At the r2SCAN+rVV10 level, trigonal Li<sub>2</sub>ThSb<sub>2</sub> [#164] shows a mean Bader charge (Li) of 0.87 e, a mean Bader charge (Th) of 1.86 e and a mean Bader charge (Sb) of -1.80 e.
At the r2SCAN meta-GGA level, rhombohedral Sc<sub>3</sub>RhZn<sub>8</sub> [#160] shows a mean Bader charge (Sc) of 1.49 e, a mean Bader charge (Rh) of -0.89 e and a mean Bader charge (Zn) of -0.45 e.
At the r2SCAN meta-GGA level, monoclinic Sc<sub>4</sub>V<sub>2</sub>In<sub>3</sub>N<sub>3</sub> [#15] shows a mean Bader charge (Sc) of 1.61 e, a mean Bader charge (V) of 1.07 e, a mean Bader charge (In) of -0.94 e and a mean Bader charge (N) of -1.92 e.
According to r2SCAN meta-GGA, LaPtAu [Pmma] has a mean Bader charge (La) of 1.66 e, a mean Bader charge (Pt) of -0.97 e and a mean Bader charge (Au) of -0.68 e.
At the r2SCAN meta-GGA level, tetragonal CoRuRh<sub>2</sub> [#123] shows a mean Bader charge (Co) of 0.36 e, a mean Bader charge (Ru) of 0.17 e and a mean Bader charge (Rh) of -0.26 e.
According to r2SCAN+rVV10, C14H10CuN4O6S2 [P-1] has a mean Bader charge (Cu) of 1.26 e, a mean Bader charge (C) of 0.27 e, a mean Bader charge (O) of -1.23 e, a mean Bader charge (N) of -0.57 e, a mean Bader charge (H) of 0.31 e and a mean Bader charge (S) of 0.74 e.
At the r2SCAN meta-GGA level, orthorhombic Y<sub>3</sub>Ag<sub>2</sub>Si<sub>3</sub> [#63] shows a mean Bader charge (Y) of 1.56 e, a mean Bader charge (Ag) of -0.63 e and a mean Bader charge (Si) of -1.14 e.
According to r2SCAN meta-GGA, monoclinic VPtGa [#11] has a mean Bader charge (V) of 0.87 e, a mean Bader charge (Pt) of -1.22 e and a mean Bader charge (Ga) of 0.35 e.
At the r2SCAN+rVV10 level, monoclinic C<sub>18</sub>H<sub>17</sub>IO<sub>3</sub> [#4] shows a mean Bader charge (C) of 0.12 e, a mean Bader charge (H) of 0.08 e, a mean Bader charge (O) of -1.20 e and a mean Bader charge (I) of 0.06 e.
According to r2SCAN+U, trigonal SrAgPuCl<sub>6</sub> [#163] has a mean Bader charge (Ag) of 0.68 e, a mean Bader charge (Sr) of 1.63 e, a mean Bader charge (Pu) of 2.05 e and a mean Bader charge (Cl) of -0.73 e.
At the r2SCAN meta-GGA level, hexagonal Ta<sub>4</sub>ZnAlC<sub>2</sub> [#187] shows a mean Bader charge (Ta) of 1.20 e, a mean Bader charge (Zn) of -0.58 e, a mean Bader charge (Al) of -0.18 e and a mean Bader charge (C) of -2.02 e.
At the r2SCAN meta-GGA level, trigonal Ta<sub>10</sub>Ge<sub>7</sub> [#162] shows a mean Bader charge (Ta) of 0.85 e and a mean Bader charge (Ge) of -1.22 e.
At the r2SCAN meta-GGA level, Sc3CrFe8 [R3m] shows a mean Bader charge (Sc) of 1.45 e, a mean Bader charge (Cr) of 0.42 e and a mean Bader charge (Fe) of -0.60 e.
According to r2SCAN+rVV10, K3La3HfS8 [R-3m] has a mean Bader charge (K) of 0.82 e, a mean Bader charge (La) of 1.92 e, a mean Bader charge (Hf) of 2.28 e and a mean Bader charge (S) of -1.31 e.
At the r2SCAN meta-GGA level, monoclinic Y<sub>8</sub>CuAg<sub>2</sub> [#8] shows a mean Bader charge (Y) of 0.83 e, a mean Bader charge (Cu) of -2.47 e and a mean Bader charge (Ag) of -2.08 e.
According to r2SCAN meta-GGA, orthorhombic Ti<sub>2</sub>Nb<sub>2</sub>VB<sub>6</sub> [#65] has a mean Bader charge (Ti) of 1.36 e, a mean Bader charge (Nb) of 0.93 e, a mean Bader charge (V) of 1.30 e and a mean Bader charge (B) of -0.98 e.
According to r2SCAN meta-GGA, tetragonal Ba<sub>2</sub>RhAuGe [#129] has a mean Bader charge (Ba) of 1.19 e, a mean Bader charge (Rh) of -0.61 e, a mean Bader charge (Au) of -1.41 e and a mean Bader charge (Ge) of -0.36 e.
At the r2SCAN meta-GGA level, monoclinic Au<sub>6</sub>Ga<sub>2</sub>Sb [#12] shows a mean Bader charge (Au) of -0.34 e, a mean Bader charge (Ga) of 0.75 e and a mean Bader charge (Sb) of 0.53 e.
According to r2SCAN meta-GGA, tetragonal SrCu<sub>4</sub>Zn<sub>9</sub> [#140] has a mean Bader charge (Sr) of 1.42 e, a mean Bader charge (Cu) of -0.31 e and a mean Bader charge (Zn) of -0.02 e.
At the r2SCAN meta-GGA level, rhombohedral Ac<sub>6</sub>BiO<sub>12</sub> [#148] shows a mean Bader charge (Bi) of 2.53 e, a mean Bader charge (Ac) of 2.27 e and a mean Bader charge (O) of -1.34 e.
At the r2SCAN meta-GGA level, cubic ScAg<sub>4</sub>In [#216] shows a mean Bader charge (Sc) of 1.57 e, a mean Bader charge (Ag) of -0.37 e and a mean Bader charge (In) of -0.09 e.
According to r2SCAN meta-GGA, tetragonal NbMn<sub>2</sub>Ga<sub>5</sub> [#139] has a mean Bader charge (Nb) of 0.72 e, a mean Bader charge (Mn) of 0.28 e and a mean Bader charge (Ga) of -0.25 e.
According to r2SCAN meta-GGA, tetragonal SrPt<sub>4</sub>Ge<sub>2</sub> [#136] has a mean Bader charge (Sr) of 1.41 e, a mean Bader charge (Pt) of -0.58 e and a mean Bader charge (Ge) of 0.46 e.
At the r2SCAN meta-GGA level, CaMg3Cu2 [P6/mmm] shows a mean Bader charge (Ca) of 1.36 e, a mean Bader charge (Mg) of 1.21 e and a mean Bader charge (Cu) of -2.50 e.